Fe5Co3 (Im-3m) | the RPA on formation and cohesion (on r2SCAN's orbitals) | cohesive energy E_coh from ACFDT-RPA 4.36 eV per atom
YSbS4 (P-1, no. 2) | r2SCAN+rVV10 | crystal density 3.61 g/cm3 | energy above the lowest-energy combination of other phases 127 meV atom⁻¹ | cohesive energy (E_coh) 4.27 eV per atom
CaLa2GeO6 (R-3) | HSE06 | computed band-gap energy 6.3 eV
BiSbSe3 (Pnma, no. 62) | HSE06, with r2SCAN's spin-orbit correction | computed absorber band gap in the cell 0.90 eV
Bi5Fe2O12 (C2/m, no. 12) | r2SCAN+U (remark: the magnetic order is undecided) | net magnetization 0.5 Bohr magnetons per atom
IrAg8 (I4/mmm, no. 139) | r²SCAN | bulk modulus B 121 GPa
RbBaCoH6 (F-43m, no. 216) | r²SCAN | enthalpy of formation -0.4 eV per atom
P (C2/m, no. 12), (20-1) surface plane | r2SCAN+D4 (remark: perhaps lowered by a distortion) | surface formation energy 0.1 J m-2
Zr5TcZn4 (P4/mmm, no. 123) | r²SCAN | crystal density 7.41 g/cm3 | energy above the lowest-energy combination of other phases -2 meV atom⁻¹ | cohesive energy (E_coh) 4.43 eV per atom | D(EF) 0.33 per eV per atom
AgCuZnGeTe4 (I-4, no. 82) | HSE06 | computed band-gap energy 0.3 eV
Sr2IrNbO6 (C2/m, no. 12), (11-2) surface plane | r²SCAN (remark: may be polar) | surface formation energy 1.5 J m-2
ordered MgSe0.8S0.2 (R-3m, no. 166) | r2SCAN+rVV10 | net magnetization 0.0 Bohr magnetons per atom
Ti2V2O7 (P-1) | r2SCAN+U | crystal density 4.46 g/cm3 | energy above the lowest-energy combination of other phases 0 meV atom⁻¹
orthorhombic CaVO3 (Pnma, no. 62) | r2SCAN+U | modulus of rigidity (G) 100 GPa | Young's modulus 255 GPa
ordered CuGa0.5Al0.5S2 (I-4, no. 82) | r²SCAN | enthalpy of formation -0.8 eV per atom
Rb4As2S5 (Cm, no. 8) | r2SCANh | computed band-gap energy 3.0 eV